DFT results

crystal; symmetry; functional; remark; energy of mixing from Li2Nb2N3F3 and Ag2Nb2N3F3 in the C2 structure [meV/atom]
LiAgNb2N3F3; C2; SevenNet-0 (machine-learned potential); doubtful: the cell and its end members may not have kept one structure; -2.860